DFT results

Formula & Space group & Case & Theory & Remark & Surface energy [J/m2] & experiment \\
\hline
KO$_{6}$Ru$_{2}$Sc & No. 44 & (100) slab, 11.3 Å thick & DFT-r2SCAN & - & 1.21 & - \\
Pt (platinum) & No. 225 & (311) slab, 5.9 Å thick & r²SCAN+SOC & doubtful: it includes the strain energy of another functional's geometry & 1.85 & Pt (Fm-3m): mean surface energy 2.28 J/m² (polycrystal) \\
SrLaCoH6 & F-43m & (110) surface, 5.1 Å film & PBEsol+SOC & - & 0.81 & - \\
PtTeY$_{2}$ & No. 166 & (10-10) slab, 10.6 Å thick & DFT-PBEsol & - & 1.18 & - \\
Ba2Sn3O8 & C2/m & (110) surface, 11.4 Å film & DFT-PBEsol & - & 0.80 & - \\
Co$_{2}$NiSi$_{3}$ & No. 164 & (11-20) slab, 7.8 Å thick & r²SCAN+rVV10 & - & 1.23 & - \\
ordered Cd$_{0.5}$Hg$_{0.5}$Se$_{0.5}$Te$_{0.5}$ & No. 26 & (010) slab, 7.7 Å thick & MACE-MPA-0 (machine-learned potential) & - & 0.14 & - \\
Ti2RhN & R-3m & (11-20) surface, 4.4 Å film & MACE-MPA-0 (machine-learned potential) & - & 2.28 & - \\
AuInZr & No. 216 & (110) slab, 6.8 Å thick & optB88-vdW & doubtful: it includes the strain energy of another functional's geometry & 1.74 & - \\
Ca$_{2}$O$_{8}$Ru$_{3}$ & No. 12 & (110) slab, 14.9 Å thick & DFT-PBEsol & doubtful & 1.04 & - \\
BiSF & P63mc & (11-20) surface, 8.1 Å film & N12 & doubtful: it includes the strain energy of another functional's geometry & 0.35 & - \\
AgLaPb & No. 186 & (11-20) slab, 7.3 Å thick & DFT-r2SCAN & - & 1.01 & - \\
rocksalt gallium monophosphide & - & (001) slab, 7.6 Å thick & CHGNet 0.3.0 (machine-learned potential) & - & 0.16 & GaP (F-43m): surface energy 1.5 J/m² (single crystal, (110) face, indentation bend fracture) \\
AsBNb$_{2}$ & No. 194 & (11-20) slab, 8.4 Å thick & DFT-HSE06 & doubtful: it includes the strain energy of another functional's geometry & 2.89 & - \\
Ga$_{12}$Mg & No. 204 & (001) slab, 11.6 Å thick & PET-OMat-S (machine-learned potential) & - & 0.43 & - \\
NaO$_{3}$ (sodium ozonide) & No. 44 & (110) slab, 13.4 Å thick & HISS & doubtful: it includes the strain energy of another functional's geometry & -0.03 & - \\
KHg2AlS4 & I222 & (100) surface, 12.8 Å film & PET-OMAD-S (machine-learned potential) & - & 0.46 & - \\
ordered In$_{0.5}$Ga$_{0.5}$P$_{0.75}$As$_{0.25}$ & No. 156 & (11-20) slab, 8.0 Å thick & r²SCAN+D3(BJ) & - & 0.70 & - \\
AlAs$_{3}$BGa & No. 8 & (010) slab, 7.5 Å thick & DFT-r2SCAN & - & 0.74 & - \\
Co$_{2}$Ga$_{3}$Mn & No. 123 & (110) slab, 7.8 Å thick & PET-OMat-S (machine-learned potential) & - & 1.39 & - \\
SrPb2F6 & Immm & (100) surface, 8.3 Å film & DFT (LDA) & - & 0.57 & - \\
Ca2ZrO4 & Pbam & (010) surface, 9.8 Å film & SCAN+rVV10 & doubtful: it includes the strain energy of another functional's geometry & 1.44 & - \\
BiCuS$_{3}$Sr & No. 11 & (010) slab, 7.9 Å thick & MACE-MPA-0+D3(BJ) (machine-learned potential) & - & 0.76 & - \\
Al$_{3}$CoNi$_{3}$Pt & No. 99 & (110) slab, 10.0 Å thick & r²SCAN+rVV10 & doubtful: it includes the strain energy of another functional's geometry & 2.26 & - \\
Al$_{3}$Cu$_{2}$ & No. 164 & (11-20) slab, 4.1 Å thick & DFT-r2SCAN & - & 1.13 & - \\
AgK$_{2}$S$_{4}$V & No. 70 & (010) slab, 12.8 Å thick & DFT-PBEsol & - & 0.24 & - \\
CaCO$_{3}$ (calcium carbonate) & No. 2 & (001) slab, 18.7 Å thick & DFT-PBEsol & - & 0.37 & CaCO3 (R-3c): surface energy 0.23 J/m² (experimental) \\
GeMg$_{2}$O$_{8}$Si$_{2}$ & No. 12 & (001) slab, 15.2 Å thick & MS1 & doubtful: it includes the strain energy of another functional's geometry & 1.58 & - \\
Fe2PdNi6 & C2/m & (001) surface, 14.3 Å film & DFT (LDA) & doubtful: it includes the strain energy of another functional's geometry & 3.45 & - \\
AlSiY & No. 109 & (110) slab, 4.3 Å thick & SOGGA & doubtful: it includes the strain energy of another functional's geometry & 1.38 & - \\
CdN$_{2}$Si & No. 122 & (110) slab, 16.9 Å thick & HISS+SOC & doubtful: it includes the strain energy of another functional's geometry & 2.05 & - \\
Ru2AuAl3 & P4/mmm & (110) surface, 4.3 Å film & SevenNet-0 (machine-learned potential) & - & 1.47 & - \\